## an extra Mg atom in amorphous W2C, relaxed from the largest voids, mean over sites
r2SCAN meta-GGA results
remark: this method missed its lab check; a learned potential made the glass; single hops understate the barrier to diffusion
minimum migration energy for one hop: 2.94 eV
E_sol at the TS of the minimum-barrier hop (vs. bulk Mg): 3.74 eV

## excess Ta atom in non-crystalline Ru37Ta37N26, relaxed from the largest voids, mean over sites
PBEsol on r2SCAN geometries results
remark: the same calculation in r2SCAN missed its lab check; a learned potential made the glass; single hops understate the barrier to diffusion
minimum migration energy for one hop: 2.04 eV
E_sol at the TS of the minimum-barrier hop (vs. bulk Ta): 2.11 eV

## excess Rh atom in non-crystalline Ta4N, relaxed from the largest voids, mean over sites
RPBE on r2SCAN geometries results
remark: the same calculation in r2SCAN missed its lab check; a learned potential made the glass; single hops understate the barrier to diffusion
minimum migration energy for one hop: 2.14 eV
E_sol at the TS of the minimum-barrier hop (vs. bulk Rh): 1.09 eV

## excess Al atom in non-crystalline MoN, relaxed from the largest voids, mean over sites
RPBE on r2SCAN geometries results
remark: the same calculation in r2SCAN missed its lab check; a learned potential made the glass; other atoms move most in some hops; single hops understate the barrier to diffusion
minimum migration energy for one hop: 1.54 eV
E_sol at the TS of the minimum-barrier hop (vs. bulk Al): 0.64 eV

## an extra Ge atom in amorphous Ti42C17N41, relaxed from the largest voids, mean over sites
RPBE on r2SCAN geometries results
remark: the same calculation in r2SCAN missed its lab check; a learned potential made the glass; single hops understate the barrier to diffusion
minimum migration energy for one hop: 0.97 eV
E_sol at the TS of the minimum-barrier hop (vs. bulk Ge): 2.46 eV

## an extra Ru atom in amorphous Ru37Ta37N26, relaxed from the largest voids, mean over sites
r2SCAN meta-GGA results
remark: this method missed its lab check; a learned potential made the glass; single hops understate the barrier to diffusion
minimum migration energy for one hop: 1.44 eV
E_sol at the TS of the minimum-barrier hop (vs. bulk Ru): 2.58 eV

## excess Mo atom in non-crystalline Cu50Ta50, relaxed from the largest voids, mean over sites
RPBE on r2SCAN geometries results
remark: the same calculation in r2SCAN missed its lab check; a learned potential made the glass; single hops understate the barrier to diffusion
minimum migration energy for one hop: 0.87 eV

## an extra Li atom in amorphous WN, relaxed from the largest voids, mean over sites
RPBE on r2SCAN geometries results
remark: the same calculation in r2SCAN missed its lab check; a learned potential made the glass; single hops understate the barrier to diffusion
minimum migration energy for one hop: 1.35 eV
E_sol at the TS of the minimum-barrier hop (vs. bulk Li): 0.38 eV

## excess Mo atom in non-crystalline W50Si20N30, relaxed from the largest voids, mean over sites
PBEsol on r2SCAN geometries results
remark: the same calculation in r2SCAN missed its lab check; a learned potential made the glass; the glass settled further at some sites; some hops end in hardly any well; single hops understate the barrier to diffusion
minimum migration energy for one hop: 1.50 eV
E_sol at the TS of the minimum-barrier hop (vs. bulk Mo): 1.69 eV

## excess Na atom in non-crystalline TiSi, relaxed from the largest voids, mean over sites
PBEsol on r2SCAN geometries results
remark: the same calculation in r2SCAN missed its lab check; a learned potential made the glass; single hops understate the barrier to diffusion
minimum migration energy for one hop: 1.53 eV
E_sol at the TS of the minimum-barrier hop (vs. bulk Na): 3.55 eV

## excess Ag atom in non-crystalline WSi2, relaxed from the largest voids, mean over sites
r2SCAN meta-GGA results
remark: this method missed its lab check; a learned potential made the glass; other atoms move most in some hops; single hops understate the barrier to diffusion
minimum migration energy for one hop: 1.43 eV
E_sol at the TS of the minimum-barrier hop (vs. bulk Ag): 2.28 eV

## excess Pd atom in non-crystalline TaN, relaxed from the largest voids, mean over sites
r2SCAN meta-GGA results
remark: this method missed its lab check; a learned potential made the glass; the glass settled further at some sites; single hops understate the barrier to diffusion
minimum migration energy for one hop: 1.98 eV
E_sol at the TS of the minimum-barrier hop (vs. bulk Pd): 2.48 eV